Simulation summary

crystal & symmetry & case & method & surface energy [J/m²] \\
\hline
orthorhombic WMo & #65 & (100) slab, 6.3-Å-thick slab & DFT (PBE) & 3.59 \\